First-principles data

According to r2SCAN0, tetragonal perovskite strontium hafnate has a calculated band gap of 6.8 eV. In experiments on SrHfO3 (cubic perovskite, Pm-3m), the band gap is 6.1 eV.
At the GW (G0W0@r2SCAN) level, stannous bromide (Pnma) (+3% uniaxial strain along [001], other dimensions held) shows a calculated band gap of 3.6 eV. As measured, unstrained SnBr2 (Pnma) has a band gap of 3.4 eV.
According to rMS-RPBEl, InMnVF6 (P312) (-3.6% uniaxial strain along [11-20]) has a calculated band gap of 1.0 eV.
According to AM05, Cr2Pd3Pt5 (Pm) (spins ferromagnetic) has a calculated band gap of 0.0 eV.
According to PBEsol0, ordered Cd0.4Hg0.6Te (R3m) (remark: doubtful: differences from other cells or methods may come from unequal k-meshes, smearings or other settings) has a calculated band gap of 0.7 eV.
According to evGW0@r2SCAN, RbScGaF7 (Imma) has a calculated band gap of 9.8 eV.
According to HSE06, Rb2AgYF6 (Fm-3m) has a calculated band gap of 4.8 eV.
According to HSEsol, C18H12N2O2 (C2) has a calculated band gap of 3.7 eV.